DFT results

| Formula | Symmetry | Theory | Remark | Polycrystalline transverse sound velocity [km/s] | ΘD (elastic) [K] |
|---|---|---|---|---|---|
| Hf2 Mn3 Ti1 V6 | Immm, #71 | PET-OMat-S (machine-learned potential) | - | 2.688 | 370.3 |
| Ni2 W1 | Immm, #71 | HSE06 | - | 2.901 | 422.1 |
| Au1 K2 Li1 S2 | C2/m, #12 | PBEsol | - | 1.535 | 167.2 |
| AgTeS | P1 | PBEsol | - | 1.418 | 162.4 |
| Ba3Hf3Sb2P4 | P-1 | SevenNet-l3i5 (machine-learned potential) | - | 2.151 | 237.4 |
| Ba2 Ca2 Ga1 Sn1 | P-1, #2 | PET-OMAD-S (machine-learned potential) | - | 1.802 | 180.6 |
| Ba1 H6 Os1 Sr1 | F-43m, #216 | PET-OMat-S+D3(BJ) (machine-learned potential) | - | 1.920 | 270.2 |
| Eu2BiSb2 | Immm | PBEsol | - | 1.804 | 192.6 |
| Fe1 Ni2 Pt1 | P4/mmm, #123 | HSE06 | - | 2.345 | 334.8 |
| Cd1 Hg1 S3 Zn1 | Pmm2, #25 | PBEsol | - | 1.925 | 227.1 |
| Ge1 O8 Zr3 | Pmmm, #47 | PBEsol | - | 4.162 | 604.9 |
| Al1 Ga1 In1 P3 | P3m1, #156 | PBEsol | - | 3.304 | 391.5 |
| S3 Se1 Te2 Zn6 | C2, #5 | PET-OMat-S (machine-learned potential) | - | 2.374 | 274.5 |
| Al2 Ge1 Mn2 Si1 | Imma, #74 | SevenNet-l3i5 (machine-learned potential) | - | 2.761 | 380.8 |
| cuprous nitrate (CuNO3) | R-3c, #167 | PBEsol | - | 2.119 | 333.6 |
| Ag1 Mn4 Nb6 Pd1 | I4/mmm, #139 | SevenNet-0 (machine-learned potential) | - | 2.398 | 321.9 |
| Ag2Hg2P2Se7S | P1 | PET-OMAD-S+D3(BJ) (machine-learned potential) | - | 1.694 | 200.6 |
| Al2 Ga2 Ge1 O8 | C2/m, #12 | SevenNet-l3i5 (machine-learned potential) | - | 4.099 | 614.1 |
| Bi2 Eu1 Mn2 | P-3m1, #164 | PBEsol | not the ground state | 1.078 | 120.7 |
| Ag2 Al1 Cu1 | Pmmm, #47 | PBEsol | - | 1.931 | 263.9 |
| Au1 Br3 Cl1 K2 | Amm2, #38 | HSE06 | - | 1.245 | 127.2 |
| Ca2 O4 Ti1 | Pbam, #55 | PBEsol | - | 4.496 | 652.3 |
| As1 In3 P2 | Imm2, #44 | PBEsol | - | 2.447 | 273.4 |
| Al1 In1 Sb2 | P2/m, #10 | PBEsol | - | 1.432 | 163.1 |
| Ga2 In3 P5 | I-4m2, #119 | PBEsol | - | 2.894 | 336.6 |
| Mg4ZnCdO6 | C2/m | SevenNet-0+D3(BJ) (machine-learned potential) | - | 3.788 | 581.4 |
| Br1 Cl3 K1 Pd1 Rb1 | Pm, #6 | PET-MAD-S 1.6 (machine-learned potential) | - | 1.658 | 172.8 |
| Au10 Ta1 V1 | Imm2, #44 | PET-OMat-S (machine-learned potential) | not the ground state | 1.490 | 192.9 |
| Nb1 Pt3 Ru6 Ta2 | C2/m, #12 | MACE-MPA-0 (machine-learned potential) | - | 3.178 | 425.7 |
| PoAlGaS4 | I-4 | rVV10+SOC | - | 2.122 | 238.6 |
| Ba2 O6 Pb1 Pt2 Sr1 | Cm, #8 | MACE-MPA-0 (machine-learned potential) | - | 2.066 | 266.5 |
| Ba2PdPtH8 | C2/m | PBEsol | - | 1.526 | 213.5 |